First-principles data

Mg2HfTiO6 (R3) | DFT (PBEsol) | average ε∞ 4.406 | direction-averaged n(0) 2.099 | birefringence Δn (ne − no) -0.210
orthorhombic Na₃HF₂ (No. 71), under uniaxial strain of +1.6% in the [001] direction, other dimensions fixed | HLE16 | average ε∞ 1.829 | direction-averaged n(0) 1.352
trigonal KInMoWO₈ (No. 156) | DFT (PBEsol) | average ε∞ 3.031 | direction-averaged n(0) 1.741 | birefringence Δn (ne − no) -0.056
monoclinic YS₂ (No. 12) | DFT (PBEsol) | average ε∞ 7.277 | direction-averaged n(0) 2.697
monoclinic CsKCdO₂ (No. 12) | r2SCAN meta-GGA (remark: doubtful) | average ε∞ 3.589 | direction-averaged n(0) 1.895
orthorhombic GaAsO₄ (No. 20) | r2SCAN+D3(BJ)-ATM | average ε∞ 2.801 | direction-averaged n(0) 1.674
In4SnO8 (C2/m), -2.4% uniaxial strain along [001] | DFT (PBEsol) (remark: doubtful) | average ε∞ 4.594 | direction-averaged n(0) 2.143
trigonal Sc₂AlF₉ (No. 164) | EV93 | average ε∞ 2.098 | direction-averaged n(0) 1.448 | birefringence Δn (ne − no) 0.001
hexagonal Ba₂SrCl₆ (No. 189), under +3% shear between [11̄00] and [0001] | EV93 | average ε∞ 3.062 | direction-averaged n(0) 1.750
monoclinic Tl₄H₂SeSBr₂ (No. 6) | r2SCAN meta-GGA | average ε∞ 5.831 | direction-averaged n(0) 2.415
Zn3Ga2O6 (R3m) | DFT (PBEsol) (remark: doubtful) | average ε∞ 4.702 | directionally averaged lattice thermal conductivity κL at 300 K 10.08 W/m-K | in-plane (⊥ c) lattice thermal conductivity at 300 K 11.21 W/m-K | lattice thermal conductivity in the c direction at 300 K 7.821 W/m-K | κl,avg (300 K, no isotope scattering) 10.37 W/m-K | direction-averaged n(0) 2.168
orthorhombic ordered In₀.₅Ga₀.₅P (No. 65), at 3 GPa | r2SCAN meta-GGA | average ε∞ 8.781 | direction-averaged n(0) 2.963
Au2TlBiCl6 (R-3) | r2SCAN meta-GGA (remark: doubtful: it relaxed to a cell whose proportions differ from the given one's by over 8%) | average ε∞ 4.269 | direction-averaged n(0) 2.066
KRbPdO2 (C2/m) | r2SCAN+D3(BJ) | average ε∞ 4.133 | direction-averaged n(0) 2.033
triclinic ordered Zn₀.₅Cd₀.₅N₆ (No. 1) | r2SCAN+D3(BJ)-ATM | average ε∞ 2.931 | direction-averaged n(0) 1.712
NaTaF6 (P42/mcm) | r2SCAN meta-GGA | average ε∞ 2.107 | direction-averaged n(0) 1.452 | birefringence Δn (ne − no) 0.006
monoclinic Ra₂SrSeS₂ (No. 15) | r2SCAN meta-GGA | average ε∞ 4.414 | direction-averaged n(0) 2.101
orthorhombic SbAsOS₂ (No. 36) | r2SCAN+D3(BJ) (remark: doubtful) | average ε∞ 9.855 | direction-averaged n(0) 3.139
rhombohedral Sr₂TlInCl₆ (No. 146) | DFT (PBEsol) | average ε∞ 3.250 | direction-averaged n(0) 1.803 | birefringence Δn (ne − no) -0.022
orthorhombic NaK₂TlBr₄ (No. 65) | AM05 | average ε∞ 3.129 | direction-averaged n(0) 1.769
Sn3GeSe4 (Cm), at 1 GPa | DFT (PBEsol) (remark: doubtful) | average ε∞ 13.02 | direction-averaged n(0) 3.608
monoclinic CdInGaSe₂Te₂ (No. 5) | AK13 | average ε∞ 6.370 | direction-averaged n(0) 2.524
cubic CaSiO₃ perovskite (No. 221) | DFT (PBEsol) | average ε∞ 3.844 | direction-averaged n(0) 1.961 | birefringence Δn (ne − no) 0.000 [measured: CaSiO3 (amorphous): refractive index 1.628 (at 589 nm, glass); CaSiO3 (wollastonite, triclinic, P-1): size of the birefringence 0.014 (at 589 nm, natural mineral)]
orthorhombic Ag₃Cl₂At (No. 44) | r2SCAN meta-GGA (remark: doubtful) | average ε∞ 4.435 | direction-averaged n(0) 2.106
monoclinic Tl₄InBr₃I₂ (No. 12) | DFT (PBEsol) | average ε∞ 6.048 | direction-averaged n(0) 2.459
monoclinic Tl₂TiBr₆ (No. 12) | DFT (PBEsol) | average ε∞ 6.010 | direction-averaged n(0) 2.451
monoclinic InGaSSe₂ (No. 9) | r2SCAN meta-GGA | average ε∞ 6.307 | direction-averaged n(0) 2.511
GaSc4N5 (I4/m) | AK13 | average ε∞ 8.966 | direction-averaged n(0) 2.994
trigonal RbGaSbH (No. 156) | r2SCAN meta-GGA (remark: doubtful: two programs disagree under PBEsol) | average ε∞ 8.090 | direction-averaged n(0) 2.844
PtSe6Br2 (P-1) | SG4 (remark: doubtful) | average ε∞ 8.651 | direction-averaged n(0) 2.941
Sc2ZnGeN4 (I-4) | r2SCAN+D3(BJ)-ATM | average ε∞ 6.073 | direction-averaged n(0) 2.464 | birefringence Δn (ne − no) -0.004
rhombohedral Cd₄MgS₄Se (No. 160), (112̄0) plane strained biaxially by +1.6% | DFT (PBEsol) (remark: doubtful) | average ε∞ 6.206 | direction-averaged n(0) 2.491